According to r2SCAN+rVV10, interstitial Co in Ge4Se3S (space group P-1) (an ordered alloy) (remark: this charge state isn't settled) has a d_min(Co–Ge), q = +2 of 2.27 Å.